Calculated properties

| compound | space group | case | theory | remark | result |
|---|---|---|---|---|---|
| Al2PN | P-4m2 | - | GGA-PBEsol | - | atomic volume 14.9 Å³ per atom |
| zirconium disulphide | - | free-standing 2D crystal | optB88-vdW | - | CBM depth below vacuum 5.58 eV |
| ordered W0.5Mo0.5SSe | - | free-standing 2D crystal | GGA-PBE | doubtful | valence band maximum below the vacuum level 5.31 eV |
| ScGa2AlO6 | R3 | +2.4% uniaxial deformation along [0001] | GLLB-SC | - | conduction-band effective mass 0.42 mₑ |